Simulation summary

Q: What does HSE06 give for a pair made of a vacant oxygen site and a vacant oxygen site (Va(O)–Va(O)) in hafnium zirconate [Pc, monoclinic] (O site with Hf×2, Zr×1 at ⟨d⟩ = 2.11 Å plus O site with Hf×2, Zr×2 at ⟨d⟩ = 2.19 Å, spin moment 1 μB at q = -1, 0 μB at q = -2, metastable configuration for q = -1) (remark: one charge is never the lowest (negative U); the host also self-traps holes; such values missed their lab check)?
A: The emission width at 0 K (hole capture at charge -2) is 0.39 eV.

Task: estimate the r2SCAN+rVV10 result for the reaction Sn* + 4 F* + 2 NH3(g) → Sn vacancy + SnF4(NH3)2(g) at a top Sn atom (originally bonded to 6 F) on SnF4(001) (1.65 nm² cell) (remark: not checked against measurements).
Answer: overall reaction energy per atom removed 1.99 eV

Task: estimate the GGA-PBEsol result for the band of the Ga-O stretch of O bonded to Ga and Si (mixed with the Si-O stretch of O bonded to Ga and Si; one mode per cell) at the reacting site after the step O-H* + SiH3(NiPr2) → O-SiH3* + HNiPr2 on a-InGaZnO4 (6.9 OH/nm²) (slab model with a cell area of 1.2 nm²) (remark: such values missed their lab check in r2SCAN+rVV10; one small patch, and a learned potential made the glass; the product may have lower forms).
Answer: harmonic wavenumber 504 cm-1

Q: What does r²SCAN give for one excess Pt atom in CNTi2 [I4_1/amd, tetragonal] (ordered alloy, kick-out configuration on the N site)?
A: The Bader charge of Pt is -1.06 e, the magnetic moment of Pt is 0 μB, the relaxation volume is 26.1 Å³, the shortest Pt-C distance is 2.15 Å and the shortest Pt-Ti distance is 2.38 Å.

Task: estimate the rev-vdW-DF2 result for SiH2Cl adsorbed on Si-terminated C54-TiSi2(111) precovered with 3.9 (Cp) per nm² (periodic surface cell of 1.82 square nanometres) (remark: the layer has a lower arrangement that the search missed).
Answer: net Bader charge on the adsorbate -0.36 e, work function change on adsorption -0.14 eV and highest harmonic wavenumber of the adsorbate 2142 cm-1

Task: estimate the RPBE-D3//r2SCAN+rVV10 result for C2H4 adsorbed on α-cristobalite SiO2(101) with 4.9 F per nm² (molecularly adsorbed at 0.61 per nm²) (remark: not checked against measurements).
Answer: adsorption energy (negative if bound) -0.24 eV

Q: What does DD-PBE0 on HSE06 geometries give for Mn on Mg's site in MgO [Fm-3m] (charge +2, spin 3/2, about Oh symmetry, nucleus: Mn with 6 O at 1.93 Å, part of the defect and with the most spin) (remark: not checked against measurements)?
A: The quadrupole coupling eQVzz/h of ⁵⁵Mn is 0.00 MHz.

Task: estimate the r2SCAN+rVV10 result for polar o-ZrO2 with 6.25% of the cations replaced by In and 1.56% of the O sites left vacant as compensation ((001) film with εxx = εyy = -2% in the film plane, one Zr30In2O63 SQS supercell, homogeneous reversal via space group Pbcm, O atoms traversing the cation planes) (remark: this method missed its lab check; real films switch at far lower fields).
Answer: intrinsic coercive field from the path's steepest slope (forward) 17.6 MV/cm and intrinsic coercive field from the path's steepest slope (backward) 16.5 MV/cm

Q: What does rev-vdW-DF2//r2SCAN+rVV10 give for the ligand transfer F* + HCOOH → HCOO* + HF, which hands HCOO to a top Zr atom (originally bonded to 6 F) on β-ZrF4 (-111) facet (in-plane supercell area: 1.80 nm2) (remark: not checked against measurements)?
A: The adsorption energy before reaction (negative if bound) is -1.03 eV, the reaction energy (from the separated reactants to the adsorbed products, before desorption) is 0.39 eV and the reaction energy (from the separated reactants to the separated products, in the surface's lowest form found) is 0.20 eV.

Q: What does HISS give for a Si dangling bond (backed by three N) with added S near the interface of SiO2 on Si3N4 (6.8 Å into the amorphous Si3N4 from interface 1) (remark: one site in one model; a nearby site is lower; a lower state of another sort isn't counted; the site was built around H, so may be tight; a lower structure may be missing; the passivant also bonds to other atoms; its rebonding leaves an atom further out short of a bond; not checked against measurements)?
A: The binding energy (positive if bound) relative to a free S atom (charge 0 before and after) is 3.12 eV.

Q: What does r2SCAN+rVV10 give for acetylacetone (enol) adsorbed on fluorinated bixbyite In2O3(111), with 10.1 F per nm² (molecularly adsorbed at 0.56 per nm²) (remark: one of several forms of this termination)?
A: The net Bader charge on the adsorbate is 0.14 e and the vacuum level shift on adsorption is -1.07 eV.

Q: What does RPBE//rev-vdW-DF2 give for c-[CCH2CH2CHCHCH2CHCH]* + O* → c-[CCH2CH2CHCCH2CHCH]* + OH* on Rh(100)?
A: The activation barrier from the separately adsorbed reactants is 1.23 eV.

Task: estimate the LAK on r2SCAN geometries result for an O atom (bonded to 2 In and 2 Zn; 2.64 Å from the defect) at an O vacancy (charge +2; the missing O was bonded to 1 In and 3 Zn; nearest metals In at 1.9 Å, Zn at 2.2 Å, Zn at 2.6 Å, Zn at 3.0 Å and Zn at 3.3 Å) in amorphous In-Zn oxide (In:Zn = 1:1) (remark: such values missed their lab check; a learned potential made the glass; includes a lasting rearrangement of the glass; the sign means little, as η is near 1).
Answer: quadrupole coupling C_Q of ¹⁷O -1.88 MHz

Q: What does binary-encounter-Bethe (BEB) theory on G0W0 levels//ωB97X-D3(BJ) give for gaseous MoCp2H2 (name: bis(cyclopentadienyl)dihydridomolybdenum) (remark: not checked against measurements)?
A: The electron-impact ionization rate coefficient (Maxwellian electrons, kT = 2 eV) is 2.4e-15 m³/s, the electron-impact ionization rate coefficient (Maxwellian electrons, kT = 3 eV) is 1.3e-14 m³/s, the electron-impact ionization rate coefficient (Maxwellian electrons, kT = 5 eV) is 6.2e-14 m³/s and the electron-impact ionization rate coefficient (Maxwellian electrons, kT = 10 eV) is 2.6e-13 m³/s.

Q: What does harmonic transition-state theory on optB88-vdW//rev-vdW-DF2 give for Si3H8(a) → SiH3SiH2SiH2(a) + H(a) on Si-terminated Mo3Si(110) predosed to a coverage of 17.0 O atoms/nm² (periodic surface cell of 1.35 square nanometres) (remark: the same calculation in rev-vdW-DF2 missed its lab check on clean surfaces' barriers; the layer has a lower arrangement that the search missed; the surface itself rearranges; counts from the reactant's rearranged layer; the top may be too high, as its layer is in a higher form than the reactant's; the search may have missed a lower arrangement of the layer; may include a further rebuilding of the surface; a lower path, on which other bonds change too, may exist)?
A: The log10 of the reaction probability per collision from the gas (300 °C, if the layer doesn't block it) is -8.7.

Q: What does r2SCAN-D4/SMD//B3LYP-D4 give for bond-breaking attack by aqueous HF, with H3PO4 present, on the Si–O bond of the low-k SiOCH model cluster Si(CH3)2(OH)–OSiH3 (3 additional explicit water molecules, 1 M preassociated etchant, associative pathway) (remark: this method missed its lab check)?
A: The Gibbs energy of the reactant complex relative to the separated reactants (25 °C) is 8.2 kJ/mol, the Gibbs energy of the first transition state relative to the separated reactants (Si-F forms and 2 H transfers, 25 °C) is 62.8 kJ/mol, the Gibbs energy of the intermediate relative to the separated reactants (adduct, 25 °C) is 51.1 kJ/mol, the Gibbs energy of the second transition state relative to the separated reactants (Si-O breaks and 2 H transfers, 25 °C) is 59.5 kJ/mol and the Gibbs energy of the product complex relative to the separated reactants (25 °C) is 0.4 kJ/mol.

Q: What does B3LYP-D4/C-PCM with no outer waters give for [AsO3(C2H3O2)]²⁻(aq) (tetrahedral, singlet, ligand bound by 1 carboxyl O; ligand, in any protonation state: acetate)?
A: The zero-point energy is 154.3 kJ/mol and the coordination number of As is 4.

Task: estimate the r2SCAN+rVV10 result for a shorted metal-ferroelectric-metal structure of Pca2_1 Hf0.5Zr0.5O2(001) with O-terminated RuO2(100) as top and bottom electrodes (8 cation planes thick, ordered alloy, rutile RuO2 strained to fit the film, abrupt single-domain model, polarization counted from cubic fluorite, with 1/2 O removed and 1/2 F added for each outermost cation at its top interface, polarized away from the top interface) (remark: not checked against measurements; sensitive to spin; sensitive to spin in the reference capacitor; the reference film became distorted at an interface).
Answer: shift of the top interface's electron barrier from the stoichiometric interface's -0.56 eV

Q: What does optB88-vdW//rev-vdW-DF2 give for CH3CH2I adsorbed on Ru(0001) precovered with 1.3 dmpd per nm² (1.59 nm² cell, dmpd: 2,4-dimethylpentadienyl) (remark: the same calculation in rev-vdW-DF2 missed its lab check on clean surfaces; the clean surface's cell may differ in width)?
A: The change in adsorption energy from the clean surface (positive if weaker) is 0.10 eV.

Q: What does RPBE//r2SCAN+rVV10 give for F-exchanged Si(100)-(2×1):Br (one Br per dimer atom) with 5.1 Br per nm² converted to F (in-plane supercell area: 1.18 nm2) (remark: r2SCAN+rVV10 missed its lab check on level shifts)?
A: The shift of the vacuum level from the unmodified surface (against the potential deep in the slab) is 0.53 eV.

Task: estimate the r2SCAN+rVV10 result for the reaction H(g) + CH3* → CH4(g) (abstraction by a radical) at a surface Si atom on otherwise H-covered 3C-SiC(001)-2×1 (a neighbouring Si bears H, 1.52 nm² cell).
Answer: H-C distance at the transition state (a bond that the reaction forms) 1.53 Å, Si-C distance at the transition state (a bond that the reaction breaks) 2.16 Å and lower bound on the transition state's imaginary frequency 1213 cm-1

Task: estimate the GGA-PBEsol result for an ordered alloy with Ir substituting for 1 of 16 Cu atoms in copper [Fm-3m, cubic] (neutral Im-3m Cu15Ir cell, [110] uniaxial tensile loading, all other stresses relaxed to zero) (remark: not checked against measurements; earlier instabilities weren't tested).
Answer: ideal tensile strength (first peak of the true stress) 5.89 GPa, engineering tensile strain at the peak stress 7.5 % and change in the ideal tensile strength from the pure host's 3.9 %

Task: estimate the GGA-PBEsol result for Ti substituting for Si at the coincidence interface of tetragonal MoSi2(110) with Ti-terminated TiN(111) (0.71 nm² of interface per solute atom, surface cell ratio 4:9, relative rotation 0.1°, residual TiN strain 0.9% / 0.6%) (remark: the same calculation in r2SCAN missed its lab check; an idealized interface, with no sites tried inside the TiN; the conductor would break within itself first).
Answer: Rice-Wang change in the work of separation per solute atom (negative if embrittling) (solute on the TiN fracture surface) 2.03 eV

Task: estimate the r2SCAN+rVV10 on rev-vdW-DF2 geometries result for an ordered monolayer of the alcohol C18H38O (R-OH → RO* + ½ H2, R = octadecyl) on bare Co(0001) substrate (2-molecule cell, 5.44 molecules/nm²) (remark: this kind of calculation missed its lab check; such changes were mostly too negative).
Answer: change in work function on coating -2.13 eV

Task: estimate the ωB97M-V//ωB97X-D3(BJ) result for TaBr5 + HN(CH3)2 → Ta(N(CH3)2)Br4 + HBr (protonolysis, gas phase).
Answer: Eckart tunneling factor at the highest transition state (100 °C) 1, Eckart tunneling factor at the highest transition state (200 °C) 1, Eckart tunneling factor at the highest transition state (300 °C) 1 and Eckart tunneling factor at the highest transition state (400 °C) 1

Q: What does PBEsol (partly with r2SCAN force constants) + T-matrix and Boltzmann transport give for Ce on Ga's site in β-Ga2O3 [C2/m] (octahedral Ga site, charge +1, no free-carrier scattering, averaged over directions) (remark: the same calculation in r2SCAN missed its lab check on dopants that give free carriers; the defect's scattering is probably a little low)?
A: The threshold defect concentration (lowering the lattice thermal conductivity at 300 K by 10%) is 1.8e+19 cm⁻³ and the threshold defect concentration (lowering the lattice thermal conductivity at 300 K by 50%) is 3.6e+20 cm⁻³.

Task: estimate the LC-ωPBE-D3(BJ)/SMD//B3LYP-D4 result for HF + Si(OH)3(OGeF3) → Si(OH)4 + GeF4 (in water) (un-ionized molecules at 1 M in pure water, without explicit solvation) (remark: checked against only a few measurements; the continuum hydrates HF too weakly).
Answer: Gibbs energy of reaction at 25 °C -3.4 kJ/mol

Task: estimate the HSE06 result for a pair made of a substitutional zinc impurity at the aluminum site and a substitutional gallium impurity at the aluminum site (Zn(Al)–Ga(Al)) in aluminium nitride (charge 0, spin 1/2, about Cs symmetry, nucleus: N with 2 Al at 1.85 Å, 1 Ga at 1.95 Å and 1 Zn at 1.96 Å, 3.23 Å from the atom with the most spin).
Answer: net p spin on the atom (in its PAW sphere) 0.053 electrons

Task: estimate the rev-vdW-DF2 result for PH on the mixed cobalt/silicon-terminated CoSi2 (110) surface (remark: this method missed its lab check).
Answer: formation energy (against PH3(g) and H2(g)) -0.93 eV

Task: estimate the PBEsol on HSE06 geometries result for a pair made of hydrogen in an interstitial position and a substitutional silicon impurity at the gallium site (H(i)–Si(Ga)) in gallium monoarsenide (charge +1, spin 1/2, about C3v symmetry, nucleus: As with 4 Ga at 2.43 to 2.46 Å, 3.66 Å from the atom with the most spin, mean of 3 alike) (remark: this charge is never the stable one; the isotropic part lacks core polarization; in a test radical the isotropic part was over 25% off the all-electron value).
Answer: isotropic ⁷⁵As hyperfine coupling a 41.3 MHz and axial ⁷⁵As hyperfine coupling b (A∥ = a + 2b) 6.54 MHz

Task: estimate the r²SCAN result for an O atom (bonded to 4 Zn; 3.06 Å from the defect) at interstitial H (charge -1; as H on metal; nearest metals Zn at 1.6 Å, Zn at 1.7 Å, Zn at 2.0 Å, Zn at 2.6 Å and Zn at 3.4 Å) in amorphous indium-zinc oxide (1:3 In:Zn) (remark: such values missed their lab check; a learned potential made the glass; usually not the lowest form at this charge).
Answer: quadrupole coupling C_Q of ¹⁷O 2.69 MHz and field-gradient asymmetry η 0.32

Task: estimate the r²SCAN result for the C interstitial near the Al2O3/4H-SiC(0001) interface (0.6 Å inside the a-Al2O3 layer from interface 2, the (000-1) C face of 4H-SiC, (1 C, 1 O) bonding in the +2 charge state, (1 Al, 1 C, 1 O) in the -4 charge state) (remark: one site in one model; includes a wider rearrangement of the stack; not converged with the cell's size; the same calculation in HSE06 missed its lab check).
Answer: transition level above valence band of 4H-SiC (0/-4) 1.44 eV